Calculations on Zn replacing Si (Zn_Si) in 3C-SiC (space group F-43m) (neutral defect with 2 unpaired electrons, concentration 1 × 10²⁰ cm⁻³) with r2SCAN + T-matrix and Boltzmann transport (remark: this method missed its lab check; leaves out scattering by the defect's spin or reorientation; rough, as its spin state depends on the k-points) yield a mean phonon-defect scattering rate τ⁻¹ at a frequency of 2 THz of 1.2 ns⁻¹, a mean phonon-defect scattering rate τ⁻¹ at a frequency of 3 THz of 14 ns⁻¹, a mean phonon-defect scattering rate τ⁻¹ at a frequency of 4 THz of 440 ns⁻¹, a mean phonon-defect scattering rate τ⁻¹ at a frequency of 6 THz of 160 ns⁻¹, a mean phonon-defect scattering rate τ⁻¹ at a frequency of 8 THz of 120 ns⁻¹ and a mean phonon-defect scattering rate τ⁻¹ at a frequency of 12 THz of 86 ns⁻¹.

With HSE06 (partly with r2SCAN force constants) + T-matrix and Boltzmann transport, we obtain for gallium vacancies in beta-Ga2O3 (tetrahedrally coordinated Ga site, charge state -3, free-carrier scattering neglected, defect concentration 1 × 10²⁰ cm⁻³) (remark: the same calculation in r2SCAN missed its lab check on dopants that give free carriers; the defect's scattering is probably a little low; the change in the bonds probably reaches beyond the atoms calculated; the longest shear waves are probably too slow; a lower structure may have been missed; this charge state may not be the stable one) a mean phonon-defect scattering rate τ⁻¹ at a frequency of 1 THz of 1.8 ns⁻¹.